Task: estimate the SevenNet-l3i5 (machine-learned potential) result for Ni3CuAl4 (R-3m) (+2% biaxial strain in the (0001) plane).
Answer: average volume per atom 12.6 Å^3/atom